Simulation summary

ZnTaGe₂ (space group P4/mmm) was studied in HSE06 (remark: doubtful: it includes the strain energy of another functional's geometry), where its energy of formation equals 0.13 eV per atom.
AuTaHf (space group P4/nmm) was studied in MACE-MPA-0 (machine-learned potential), where its energy of formation equals -0.35 eV per atom.
In₃N₂ (space group R3̄m) was studied in HSE06+D3(BJ), where its energy of formation equals 0.21 eV per atom.
ZnCu₂Cl₄ (space group P4̄2m) was studied in LDA, where its energy of formation equals -0.84 eV per atom.
Within optPBE-vdW, Pt₂Ge (space group P6₃/mmc) is found to have an energy of formation of -0.18 eV per atom.
Within r2SCAN, Al₂PtIr (space group Fm3̄m) is found to have an energy of formation of -0.94 eV per atom.
Hf₂Ca₃O₇ (space group I4/mmm) was studied in revTPSS (remark: doubtful: it includes the strain energy of another functional's geometry), where its energy of formation equals -3.22 eV per atom.
CdK₂SiSe₄ (space group I4̄) was studied in rev-vdW-DF2, where its energy of formation equals -0.85 eV per atom.
PtS2Cl2 (space group C2/m) was studied in LAK (remark: doubtful: it includes the strain energy of another functional's geometry), where its energy of formation equals -0.52 eV per atom.
La₂Cl₃I₃ (space group P6̄) was studied in PET-MAD-S 1.6 (machine-learned potential), where its energy of formation equals -2.38 eV per atom.
Within PET-OMAD-S (machine-learned potential), In4PAs3 (space group I-42m) is found to have an energy of formation of -0.20 eV per atom.
Within HSE06, Ag₃Li (space group Pm3̄m) is found to have an energy of formation of -0.12 eV per atom.
Hf₃SSe₃Te₂ (space group P3m1) was studied in LDA (remark: doubtful: it includes the strain energy of another functional's geometry), where its energy of formation equals -1.19 eV per atom.
InAuAgY₃ (space group I4/mmm) was studied in SOGGA, where its energy of formation equals -0.58 eV per atom.
TiHfSi (space group P4/nmm) was studied in WC, where its energy of formation equals -0.77 eV per atom.
TaHfScO₆ (space group P4₂nm) was studied in TM (remark: doubtful: it includes the strain energy of another functional's geometry), where its energy of formation equals -3.35 eV per atom.
Within rev-vdW-DF2, Sn₃TiS₄Se₄ (space group P3m1) (remark: doubtful: it includes the strain energy of another functional's geometry) is found to have an energy of formation of -0.60 eV per atom.
Within PET-OMat-S+D3(BJ) (machine-learned potential), α-rubidium telluride (space group Pnma) is found to have an energy of formation of -1.01 eV per atom.
Y₄Ga₃Zn (space group Imm2) was studied in r2SCAN (remark: doubtful: it includes the strain energy of another functional's geometry), where its energy of formation equals -0.31 eV per atom.
ZnTi₃N₂ (space group P6₃/mmc) was studied in PBEsol, where its energy of formation equals -1.41 eV per atom.
Within HSE06, NbHf₂CN₂ (space group I4mm) (remark: doubtful: it includes the strain energy of another functional's geometry) is found to have an energy of formation of -1.34 eV per atom.
HfNbMo (space group Imma) was studied in r2SCAN+SOC, where its energy of formation equals -0.10 eV per atom.
Within PBEsol, Hg4SSe2Te (space group R3m) is found to have an energy of formation of -0.17 eV per atom.
Within PBEsol, A15 IrTi₃ (space group Pm3̄n) is found to have an energy of formation of -0.59 eV per atom.
In3Al2As4Sb (space group R3m) was studied in PET-MAD-S 1.6 (machine-learned potential), where its energy of formation equals -0.38 eV per atom.
Au4TeSe (space group P4mm) was studied in r2SCAN+D3(BJ), where its energy of formation equals 0.03 eV per atom.
Within MACE-MPA-0 (machine-learned potential), PbSr₄Te₃Se₂ (space group Cm) is found to have an energy of formation of -1.60 eV per atom.
VHf₃Si₄ (space group Pmmm) was studied in HSE06, where its energy of formation equals -0.39 eV per atom.
Mo₄HfSe₁₀ (space group P3̄m1) was studied in optB88-vdW (remark: doubtful: it includes the strain energy of another functional's geometry), where its energy of formation equals -0.57 eV per atom.
LiCsTeBr₆ (space group P312) was studied in r2SCAN, where its energy of formation equals -1.20 eV per atom.
Within r2SCAN-L, BaSbH (space group R3m) is found to have an energy of formation of -0.74 eV per atom.
Within r2SCAN, B2Al2NAsP2 (space group C2) is found to have an energy of formation of -0.43 eV per atom.